DFT results

We ran r²SCAN+rVV10 on trigonal Zr2SbSe6 in P-31m and found that its density is 5.46 g/cm³, its energy above competing phases is 62 meV/atom, its cohesive energy is 4.52 eV/atom and its states at Fermi level is 0.32 per eV per atom.
When monoclinic V2WMo2O12 in P2_1/c is calculated with r²SCAN+rVV10, the density is 4.10 g/cm³, the energy above competing phases is 62 meV/atom and the cohesive energy is 6.11 eV/atom.
We ran r²SCAN on rhombohedral Hf6Ta3Sn4C6 in R-3m and found that its density is 12.07 g/cm³, its energy above competing phases is 72 meV/atom, its cohesive energy is 7.07 eV/atom and its states at Fermi level is 0.30 per eV per atom.
We ran r²SCAN on rhombohedral Y3InAs2Te2 in R-3m and found that its density is 5.72 g/cm³, its energy above competing phases is 26 meV/atom, its cohesive energy is 4.60 eV/atom and its states at Fermi level is 0.13 per eV per atom.
When orthorhombic Ba12Zr9Mo2O36 in Cmmm is calculated with r²SCAN, the density is 6.10 g/cm³, the energy above competing phases is 37 meV/atom and the cohesive energy is 6.58 eV/atom.
When orthorhombic Cu2NiReTe4 in Fmm2 is calculated with r²SCAN+rVV10, the density is 7.85 g/cm³, the cohesive energy is 3.81 eV/atom and the states at Fermi level is 0.472 per eV per atom.
We ran r²SCAN on Heusler YAu2In in Fm-3m and found that its density is 11.82 g/cm³, its energy above competing phases is -10 meV/atom, its cohesive energy is 4.12 eV/atom and its states at Fermi level is 0.39 per eV per atom.
When tetragonal Ru2TlP2 in I4/mmm is calculated with r²SCAN, the density is 7.48 g/cm³, the energy above competing phases is 93 meV/atom, the cohesive energy is 4.70 eV/atom and the states at Fermi level is 0.41 per eV per atom.
We ran r²SCAN on Ba3PO2N2H in Pnma and found that its density is 5.42 g/cm³, its energy above competing phases is -43 meV/atom and its cohesive energy is 4.85 eV/atom.
We ran r²SCAN on Mg3NiNb2O9 in P321 and found that its density is 4.79 g/cm³, its energy above competing phases is 12 meV/atom and its cohesive energy is 5.96 eV/atom.
When dhcp La in P6_3/mmc is calculated with r²SCAN, the density is 6.19 g/cm³, the energy above competing phases is 0 meV/atom, the cohesive energy is 3.93 eV/atom and the states at Fermi level is 1.63 per eV per atom. Experimentally, it has a density of 6.145 g/cm³ (hexagonal, 293 K) and a cohesive energy of 431 kJ/mol (atomisation enthalpy).
When TaO(PO4) in P4/n is calculated with r²SCAN, the density is 5.84 g/cm³, the energy above competing phases is 20 meV/atom and the cohesive energy is 6.44 eV/atom.
When tetragonal Mg2GeTe4 in I-4 is calculated with r²SCAN+rVV10, the density is 4.58 g/cm³, the energy above competing phases is 58 meV/atom and the cohesive energy is 3.09 eV/atom.
We ran r²SCAN on tetragonal Tl2WO4 in I4/mmm and found that its density is 9.43 g/cm³, its energy above competing phases is 83 meV/atom and its cohesive energy is 5.04 eV/atom. In the lab, Tl2WO4 (hexagonal) shows a density of 7.854 g/cm³.
We ran r²SCAN on Ca2Mo3As3 in P-6m2 and found that its density is 5.87 g/cm³, its cohesive energy is 4.46 eV/atom and its states at Fermi level is 0.144 per eV per atom.
We ran r²SCAN on C15 ZrCo2 and found that its density is 8.29 g/cm³, its energy above competing phases is 34 meV/atom, its cohesive energy is 5.26 eV/atom and its states at Fermi level is 0.63 per eV per atom. In the lab, it shows a density of 8.46 g/cm³.
We ran r²SCAN on NiSn2 in Fm-3m and found that its density is 8.14 g/cm³, its energy above competing phases is 14 meV/atom and its states at Fermi level is 0.37 per eV per atom.
We ran r²SCAN on Sr2BiAlO6 in Fm-3m and found that its density is 6.72 g/cm³, its energy above competing phases is 36 meV/atom and its cohesive energy is 5.12 eV/atom.
We ran r²SCAN on rhombohedral CrCo7As24 in R-3 and found that its density is 6.67 g/cm³, its energy above competing phases is 14 meV/atom and its cohesive energy is 3.56 eV/atom.
When monoclinic Zr4N5 in C2/m is calculated with r²SCAN, the density is 6.07 g/cm³, the energy above competing phases is -6 meV/atom, the cohesive energy is 7.03 eV/atom and the states at Fermi level is 0.22 per eV per atom.
We ran r²SCAN on cubic LiRhZnSn in F-43m and found that its density is 8.06 g/cm³, its energy above competing phases is 12 meV/atom, its cohesive energy is 3.39 eV/atom and its states at Fermi level is 0.35 per eV per atom.
When rhombohedral Al4RhF15 in R-3c is calculated with r²SCAN, the density is 3.80 g/cm³, the energy above competing phases is 20 meV/atom and the cohesive energy is 5.09 eV/atom.
When ScHf4TaO12 in P21 is calculated with HSE, the density is 9.22 g/cm³ and the energy above competing phases is 15 meV/atom.
We ran r²SCAN on tetragonal Nb4WC5 in I4/m and found that its density is 9.25 g/cm³, its energy above competing phases is 90 meV/atom, its cohesive energy is 7.64 eV/atom and its states at Fermi level is 0.37 per eV per atom.